Computed values

## GaInB₂P₄ (space group Amm2)
DFT-HSE06 results
formation energy: -0.10 eV per atom

## Ge₃Sn₆C (space group R3m)
DFT-HSE06 results
computed energy gap: 0.00 eV